First-principles data

The (110) surface of CuCd26Se26Br (F-43m) was studied in r2SCAN meta-GGA, where its E_surf equals 0.4 J m-2.
MgPH (Ama2, #40) was studied in HSE06 hybrid DFT, where its formation energy equals -0.4 eV/atom.